PBE0-D3(BJ)//ωB97X-D3(BJ) predicts that the gas-phase dissociative electron attachment e⁻ + (SiMeCl2)2 → CH3SiCl2SiCl2 + CH3⁻ (parent molecule: 1,1,2,2-tetrachloro-1,2-dimethyldisilane) (remark: not checked against measurements) has a thermochemical threshold energy at 0 K of 3.77 eV.

r2SCAN-D4//ωB97X-D3(BJ) predicts that gaseous RhCp(OH2) (name: aqua(cyclopentadienyl)rhodium) (remark: the singlet is spin-contaminated, so the true gap is probably about twice this) has an electronic energy of the singlet relative to the triplet of 0.26 eV.

r2SCAN+rVV10 predicts that a free-standing (110) film of 8 cation layers cut from zinc blende (F-43m) AlN (indexed on a 4.4 × 4.4 × 4.4 Å cell, bare) (remark: not checked against measurements) has a surface stress along the cell's 3.08 Å edge (positive if tensile) of -1.91 N/m, a surface stress perpendicular to the cell's 3.08 Å edge (positive if tensile) of 0.08 N/m and a magnitude of the shear surface stress along the cell's 3.08 Å edge of 0.01 N/m.

r2SCAN+rVV10 with spin–orbit coupling gives a single As atom adsorbed on a free-standing β-arsenene monolayer (remark: depends on the cell's size; such values missed their lab check) a transition level above valence band (+1/0) of -0.30 eV, a transition level below conduction band (+1/0) of 2.09 eV, a transition level relative to the vacuum level (+1/0) of -5.84 eV, a transition level above valence band (0/-1) of 1.32 eV, a transition level below conduction band (0/-1) of 0.48 eV and a transition level relative to the vacuum level (0/-1) of -4.23 eV.

unimolecular rate theory on ωB97M-V//PBE0-D3(BJ) predicts that gaseous IrO3 (10 Pa in 100 Pa of N2) (remark: this method missed its lab check on main-group rates; spin-contaminated) has a log10 of an upper bound on the total one-step unimolecular decomposition rate in s⁻¹ (100 °C) of -40.4, a log10 of an upper bound on the total one-step unimolecular decomposition rate in s⁻¹ (200 °C) of -29.2, a log10 of an upper bound on the total one-step unimolecular decomposition rate in s⁻¹ (300 °C) of -22.1 and a log10 of an upper bound on the total one-step unimolecular decomposition rate in s⁻¹ (400 °C) of -17.0.

r2SCAN+rVV10 gives a Mo cluster of 3 atoms on the Si(111) surface, each top Si site bearing a single CH3 (remark: this method missed its lab check; reactions weren't searched for, so a lower one may exist) an energy of a form that breaks surface bonds, relative to the lowest intact form of -2.14 eV.

HSE gives a vacancy of O in Si2N2O (space group Cmc21) (charge +1, spin 1/2, about Cs symmetry, nucleus: O with 2 Si at 1.62 to 1.63 Å, 4.13 Å from the atom with the most spin, mean of 2 alike) (remark: this charge is never the stable one) a principal ¹⁷O hyperfine value (smallest in size) of -0.92 MHz, a principal ¹⁷O hyperfine value (middle in size) of -0.98 MHz, a principal ¹⁷O hyperfine value (largest in size) of -2.56 MHz and a core-polarization part of the isotropic ¹⁷O hyperfine coupling of 0.39 MHz.

RPBE predicts that cobalt impurity at the CSL Σ3 (111)[1-10] symmetric tilt boundary in face-centred cubic copper (one solute atom per 0.66 nm²) (remark: the same calculation in r2SCAN missed its lab check) has a segregation energy from a substitutional site in bulk Cu (negative if bound) (most stable site) of 0.01 eV.

PBE0-D3(BJ) gives gaseous [Ti(iPr)4]2 a Ti-C distance (centre to ligand) of 2.086 Å, an intrinsic atomic orbital charge on the central Ti of 1.35 e, a Bader charge on the central Ti of 1.88 e and a distance between the two central atoms of 5.392 Å.

r2SCAN ΔSCF on r2SCAN+rVV10 geometries gives a C atom (in C3H7O2; bonded to 2 H and 2 C) of reacted EtCOOH (turned into C3H7O2 (with H from the slab, on Si)) on H/Si0.5Ge0.5(100)-(2×1) with two H per dimer, one on each atom (coverage 0.82 per nm²) (remark: one random arrangement of the alloy; other products may be lower) a core-level C 1s binding energy (from the vacuum level of the adsorbate-free surface, calibrated to one measured line) of 289.88 eV.

GGA-PBEsol predicts that Sc/Sb co-substituted rutile TiO2 (1 Sc and 1 Sb per 8 f.u., each replacing one Ti) (lowest arrangement found, stress-free, space group C2/m, the ideal rutile cell's axes a ≤ b) (remark: not checked against measurements) has a lattice constant a of 4.635 Å, a lattice constant b of 4.635 Å, a lattice constant c of 3.006 Å, a volume per formula unit of 32.29 Å³ and a largest deviation of a cell angle from 90° of 0.3 degrees.

r2SCAN-D4//ωB97X-D3(BJ) gives gaseous Cr(CO)6 (name: hexacarbonylchromium) (remark: not checked against measurements) an adiabatic electron affinity of 0.81 eV and an anion vertical detachment energy of 1.96 eV.

PBEsol ΔSCF on HSE06 geometries gives the mean line of the regular Si atoms inside the Si in a stack of Si(001)–HfSiO4 interface (remark: one small model of the interface) a core-level Si 2p binding energy (from the valence band maximum of Si, calibrated to one measured line) of 99.62 eV.

DD-r2SCAN predicts that a selenium-for-oxygen substitution in baddeleyite-type hafnia (on the O site with 3 Hf neighbours at a mean 2.08 Å, net spin 0 μB at charge +6 and 1 μB at charge +5, in a metastable form at charge +5) (remark: it has rearranged away from the named sites; one charge is never the lowest (negative U); an unsure charge correction; such values missed their lab check) has a relaxation energy (charge +6, from the geometry of charge +5) of 2.23 eV, a Huang Rhys factor (charge +6, from the geometry of charge +5) of 44, an effective phonon energy (charge +6, along the +6/+5 configuration coordinate) of 48 meV, a relaxation energy (charge +5, from the geometry of charge +6) of 1.55 eV, a Huang Rhys factor (charge +5, from the geometry of charge +6) of 60 and an effective phonon energy (charge +5, along the +6/+5 configuration coordinate) of 22 meV.

RPBE//r2SCAN+rVV10 predicts that the reaction PH3(g) → PH2* + H* (dissociative adsorption; PH2 goes to the Ge atom and H to the P atom) at the two atoms of one dimer (bare Ge and bare P) on clean Ge(001)-(2×1) surface (2.56 nm² cell) (remark: r2SCAN+rVV10 missed its lab check on barriers; the adsorbed state is at another site) has an activation barrier (from the adsorbed state) of 0.98 eV.

RPBE ΔSCF on r2SCAN+rVV10 geometries gives an N atom (bonded to H and 2 Si) of gaseous disilazane (isolated molecule) a core-level N 1s binding energy (from the vacuum level, calibrated to one measured line) of 404.26 eV and a core-level N 1s binding-energy shift (relative to N bonded to 3 H in gaseous NH3) of -1.26 eV.

PBEsol ΔSCF on r2SCAN+rVV10 geometries gives a surface Al atom (bonded to 6 Ru and 4 Al, and to Br of the adsorbate; 0.1 Å below the adsorbate-free surface's top heavy atom; one of 2 alike) beside reacted SiBr4 (split into BrSi (on Ru), 2 × Br (on Al and Ru) and Br (on Ru)) on clean (110) surface of RuAl (coverage 1.00 per nm²) (remark: its lab check passed, but had no case like this; its calibration, in a metal, may not carry over; other products may be lower) a core-level Al 2p3/2 binding energy (from the Fermi level, calibrated to one measured line) of 72.35 eV.

scalar-relativistic r2SCAN gives an isolated pair of neutral Kr and Ag atoms (lowest electronic state found, the interaction energy over the bare nuclei's repulsion) (remark: not checked against measurements) a screening function (1.3 Å apart) of 0.00280, a screening function (1.4 Å apart) of 0.00200, a screening function (1.5 Å apart) of 0.00142, a screening function (1.6 Å apart) of 0.00101, a screening function (1.8 Å apart) of 0.000501 and a screening function (2 Å apart) of 0.000247.

HSE06 on r2SCAN geometries gives an O atom (bonded to 1 Ga and 3 Zn at 1.85 to 2.17 Å) in a-Ga-Zn-O (cation ratio Ga:Zn = 1:2) (defect-free, quenched sample 2) (remark: such values missed their lab check; a learned potential made the glass) a quadrupole coupling C_Q of ¹⁷O of 2.48 MHz.

harmonic transition-state theory on RPBE//rev-vdW-DF2 predicts that the reaction TiCl* + H* → Ti* + HCl* on Si-terminated TiSi(210) (axes b < c < a) (remark: no saddle was found on the path) has a log10 of the forward rate constant in s⁻¹ (200 °C, per site at unit coverages) of -9.3, a log10 of the forward rate constant in s⁻¹ (300 °C, per site at unit coverages) of -5.0, a log10 of the forward rate constant in s⁻¹ (400 °C, per site at unit coverages) of -2.0 and a log10 of the backward rate constant in s⁻¹ (300 °C, per site at unit coverages) of 13.1.

harmonic transition-state theory on optB88-vdW//rev-vdW-DF2 gives the reaction Sc(CH3)Br2* + H* → ScBr2* + CH4* on the Al/Sc-terminated Al3Sc(111) surface (remark: the same calculation in rev-vdW-DF2 missed its lab check on barriers; the saddle is only one stage's, and another may be higher; DFT didn't follow the whole path) a log10 of the forward rate constant in s⁻¹ (200 °C, per site at unit coverages) of 4.0, a log10 of the forward rate constant in s⁻¹ (300 °C, per site at unit coverages) of 5.7, a log10 of the forward rate constant in s⁻¹ (400 °C, per site at unit coverages) of 6.8 and a log10 of the backward rate constant in s⁻¹ (300 °C, per site at unit coverages) of 5.9.

rev-vdW-DF2 gives an ordered monolayer of the sulfonic acid C4H10O3S (R-SO3H → RSO3* + H*, R = butyl, H* on a surface anion) on alpha-phase Al2O3 with a clean exposed (0001) plane (2.56 molecules per nm², 1 per cell) (remark: this kind of calculation missed its lab check; such changes were mostly too negative) a change in work function on coating (the step in the vacuum level, with no band bending) of 0.09 eV.

r²SCAN gives an O atom (bonded to 2 In and 1 Ga; 3.75 Å from the defect) at an O vacancy holding one H (charge -1; as H on metal; the missing O was bonded to 2 In and 2 Zn; nearest metals In at 1.7 Å, Zn at 1.9 Å, Zn at 2.0 Å, Zn at 2.6 Å and Zn at 3.3 Å) in amorphous oxide with a metal composition of In:Ga:Zn = 1:1:2 (remark: not checked against measurements; a learned potential made the glass; it may ionize in a larger cell; metals trap two of the electrons, and in HSE06 such forms are almost never as stable as charge +1; includes a lasting rearrangement of the glass; without the cell's charged background, about 0.2 eV higher per unit of positive charge; with the core hole its sign may differ) an initial-state O 1s binding-energy shift (relative to its element's mean in the defect-free film) of -0.31 eV and an initial-state O 1s binding-energy shift (relative to the same atom without the defect) of -0.05 eV.

HSE06 on r2SCAN geometries predicts that a Ga atom (bonded to 4 O; 3.51 Å from the defect) at interstitial H (charge +1; as a hydroxyl; nearest metals Zn at 2.5 Å, In at 2.7 Å, In at 2.8 Å, In at 3.2 Å and In at 3.2 Å) in amorphous oxide with a metal composition of In:Ga:Zn = 2:1:1 (remark: such values missed their lab check; a learned potential made the glass) has a quadrupole coupling C_Q of ⁷¹Ga of 12.2 MHz.